[r2SCAN+rVV10//rev-vdW-DF2] reaction AlH(CH3)2* → AlH(CH3)* + CH3* on Al/Ni-terminated NiAl(110) precovered with 3.0 (EtCp) per nm², 1.64 nm² surface supercell (remark: the same calculation in rev-vdW-DF2 missed its lab check on clean surfaces' barriers; the saddle has no imaginary mode on a rigid slab): ETS − EIS, with the adsorbed reactant as initial state = 0.48 eV
[RPBE//rev-vdW-DF2] the reaction (CH3)2NNH2* → N(CH3)2* + NH2* on Ru(0001) precovered with 11.8 F per nm², 1.02 nm² cell (remark: the barrier may be too high, as the path starts above the reactants' lowest state): ETS − EIS, with the adsorbed reactant as initial state = 2.59 eV, change in transition-state energy from the clean surface, with both energies relative to the gas = 1.72 eV
[optB88-vdW//rev-vdW-DF2] the reaction Rh(chd)* → Rh* + chd* on Rh(100), chd: 1,3-cyclohexadiene (remark: the same calculation in rev-vdW-DF2 missed its lab check; the barrier may be far too high, as the path may not begin at the reactant's lowest pose; DFT didn't follow the whole path): ETS − EIS, with the adsorbed reactant as initial state = 1.73 eV
[optB88-vdW//rev-vdW-DF2] reaction Ir(hfac)(CO)2* → Ir(hfac)(CO)* + CO* on Ir(211) precovered with 7.7 NH per nm², 1.82 nm² cell, hfac: hexafluoroacetylacetonate (remark: the same calculation in rev-vdW-DF2 missed its lab check on clean surfaces' barriers; an adsorbed state may be short-lived; it may split as it lands): ETS − EIS, with the adsorbed reactant as initial state = 0.04 eV